Crystal & Symmetry & Method & Average volume per atom [A^3/atom] \\
\hline
TlPbZrTaO6 & R3m & HSE06 hybrid DFT & 13.9 \\